| compound | space group | system | functional | remark | energy of formation [eV per atom] |
|---|---|---|---|---|---|
| Mg4InSb | R-3m | - | MACE-MPA-0 (machine-learned potential) | - | -0.15 |
| TiPt2S2Se4 | - | two-dimensional (2D) nanosheet | rSCAN | doubtful: it includes the strain energy of another functional's geometry | -0.70 |
| GaAlNP | R3m | - | DFT-r2SCAN | - | -0.60 |
| Mg2VBr6 | P-31m | - | DFT-r2SCAN | - | -1.61 |
| Si2CSn | I-42d | - | MACE-MPA-0 (machine-learned potential) | - | 0.33 |
| Ba2TiHfO6 | Fm-3m | - | DFT-PBEsol | - | -3.39 |
| HfZr2TiN4 | R3m | - | MACE-MPA-0 (machine-learned potential) | - | -1.75 |
| BaAl2P2 | P63/mmc | - | DFT-PBE | - | -0.68 |
| Al5Ga3Te3Se3S2 | Pm | - | PBE+D4 | doubtful: it includes the strain energy of another functional's geometry | -0.54 |
| InGaAlP3 | Cm | - | PET-MAD-S 1.6 (machine-learned potential) | - | -0.53 |
| HfWTe8 | P422 | - | DFT-PBE | doubtful: it includes the strain energy of another functional's geometry | -0.20 |
| GeBiSbTe4 | R3m | two-dimensional (2D) nanosheet, 1 layer | PET-OMAD-S (machine-learned potential) | doubtful: it includes the strain energy of another functional's geometry | -0.13 |
| PtPdGeSi | Pmc21 | - | PET-OMAD-S (machine-learned potential) | - | -0.59 |
| AlGaTeSe | P3m1 | - | PBE+D3(BJ) | - | -0.43 |
| WMo | Cmmm | - | DFT-PBEsol | - | 0.00 |
| PdPtSi2 | Pmn21 | - | MACE-MPA-0 (machine-learned potential) | - | -0.63 |